Calculated properties

We ran rev-vdW-DF2 on Sc substituting for Zr in rock-salt ZrC (space group Fm-3m) (1 in 16) (remark: doubtful: it includes the strain energy of another functional's geometry) and found that its substitution energy E_sub is 0.94 eV.
We ran DFT (LDA) on GeO (space group Imm2) (remark: doubtful) and found that its direction-averaged hole mass m_h (harmonic mean) is 1.096 m_e.
When CoC4N2H4Cl2 (space group No. 65) is calculated with hybrid DFT (HSE06), the theoretical bandgap energy is 2.82 eV.
When Cd3Zr(111) surface (space group No. 221) (film thickness 15.0 Å) is calculated with hybrid DFT (HSE06), the density of electronic states g(E) within roughly 0.2 eV on either side of the Fermi level is 0.595 states/eV per atom.
We ran rev-vdW-DF2 on substitutional mercury on the lithium site (Hg_Li) in antifluorite Li2O (1 out of 32) and found that its total magnetic moment per cell is 0.996 Bohr magnetons and its largest single-site spin moment (m_max) is 0.209 Bohr magnetons.
When F4KMn(010) surface (space group No. 14) (film thickness 3.8 Å) is calculated with DFT (PBEsol), the largest single-site spin moment (m_max) is 3.222 Bohr magnetons.
When ordered In0.6Ga0.4P0.8Sb0.2(010) surface (space group No. 8) (film thickness 8.2 Å) is calculated with hybrid DFT (HSE06), the IP is 5.57 eV.
We ran DFT (r2SCAN) on Hg6TeSSe4 (space group Cm) and found that its average distance d_avg from S to the 4 nearest atoms is 2.593 Å and its average distance d_avg from Te to the 4 nearest atoms is 2.816 Å.
We ran rev-vdW-DF2 on an atomically thin sheet of FTl (space group No. 57) (1 layer thick) and found that its IP is 5.93 eV.
When H6Li2Pt(111) surface (space group No. 225) (film thickness 11.4 Å) is calculated with optB88-vdW, the EA is 3.09 eV.
We ran hybrid DFT (HSE06) on ordered Mg0.5Cd0.25Hg0.25Se(11-20) surface (space group No. 156) (film thickness 8.6 Å) and found that its mean distance to the closest neighbouring atom is 2.555 Å, its geometric slab thickness excluding atomic radii is 6.947 Å and its shortest interatomic distance is 2.485 Å.
When the (10-10) surface of PtAu (space group P63/mmc) (7.3 Å film) is calculated with DFT (r2SCAN) (remark: doubtful), the density of electronic states g(E) within roughly 0.4 eV on either side of the Fermi level is 0.798 states/eV per atom.
When Cu2MgMnS4(100) surface (space group No. 121) (film thickness 5.3 Å) is calculated with DFT (PBEsol), the surface formation energy is 0.96 J/m^2.
When α′-CoFe is calculated with DFT (r2SCAN), the a-axis length is 2.837 Å. Experimentally, it has a = 2.85 Å (B2, 298 K).
When a neutral carbon interstitial (C_i) in CS5Y5 (space group No. 2) (33-site supercell) is calculated with DFT (LDA), the density of electronic states g(E) within roughly 0.4 eV on either side of the Fermi level is 0.151 states/eV per atom.
We ran DFT (PBEsol) on substitutional phosphorus on the sulfur site (P_S) in PtS (space group No. 131) (+1.5% biaxial strain in the (001) plane, 1/16 doping) and found that its a-axis length is 3.522 Å, its cell parameter along the c axis is 6.020 Å, its ⟨d⟩ from the doped site to its 4 NNs is 2.299 Å and its relative change in volume per atom is 0.401 %.
We ran rVV10 on substitutional phosphorus on the arsenic site (P_As) in AsSb4Te7 (space group No. 164) (1 out of 4) and found that its substitution energy E_sub is 0.55 eV.
When As substituting for Si (site 4 of 5) in Si5C7 (space group Pmm2) (1 in 20) is calculated with DFT (r2SCAN), the substitution energy E_sub is 3.30 eV.
We ran DFT (PBEsol) on ordered MgS0.5Se0.5(110) surface (space group No. 122) (film thickness 8.2 Å) and found that its surface formation energy is 0.56 J/m^2.
When substitutional sodium on the rubidium site (Na_Rb) in ordered Cs1.5Rb0.5KBi (space group No. 156) (1 out of 4) is calculated with DFT (r2SCAN), the a-axis length is 6.338 Å, the cell parameter along the c axis is 11.96 Å, the ⟨d⟩ from the doped site to its 11 NNs is 4.080 Å and the relative change in volume per atom is -1.130 %.
When substitutional lead on the arsenic site (Pb_As) (9-fold site) in As4Ru6Y (space group No. 187) (1 out of 12) is calculated with vdW-DF3-opt1, the density of electronic states g(E) within roughly 0.4 eV on either side of the Fermi level is 0.632 states/eV per atom.
When Pt3Rh2(110) surface (space group No. 139) (film thickness 3.9 Å) is calculated with hybrid DFT (HSE06), the theoretical bandgap energy is 0.00 eV.
We ran DFT (r2SCAN) on the (11-20) surface of SrCu3 (space group R-3m) (6.2 Å film) and found that its theoretical bandgap energy is 0.00 eV.
We ran DFT (r2SCAN) on Ta2W5 (space group C2/m) and found that its average distance d_avg from W to the 8 nearest atoms is 2.765 Å.
When Ti4Rh4AsP3 (space group P-43m) is calculated with hybrid DFT (HSE06), the bulk modulus K is 192 GPa.
We ran DFT (r2SCAN) on CdHg2Te3 (space group F222) and found that its density of electronic states g(E) within roughly 0.4 eV on either side of the Fermi level is 0.351 states/eV per atom.
When the (100) surface of In4AlP5 (space group I-4m2) (6.1 Å film) is calculated with DFT (PBEsol), the surface formation energy is 0.79 J/m^2.
When Al3CoCuRh(010) surface (space group No. 38) (film thickness 4.1 Å) is calculated with DFT (PBEsol), the vacuum work function is 4.76 eV.
When AgAlCaY(110) surface (space group No. 216) (film thickness 12.8 Å) is calculated with hybrid DFT (HSE06), the density of electronic states g(E) within roughly 0.2 eV on either side of the Fermi level is 0.563 states/eV per atom.
When ordered Cd0.8Hg0.2Te0.1S0.3Se0.6 (space group No. 6) is calculated with hybrid DFT (HSE06), the theoretical bandgap energy is 0.88 eV.
When a neutral iridium-on-rhodium antisite defect (Ir_Rh) in Ir3Rh3Ti2 (space group No. 187) (24-site supercell) is calculated with HSEsol, the density of electronic states g(E) within roughly 0.4 eV on either side of the Fermi level is 0.557 states/eV per atom.
When the (001) surface of TiV (space group P4/nmm) (19.3 Å film) is calculated with MACE-MPA-0 (machine-learned potential), the surface formation energy is 1.46 J/m^2.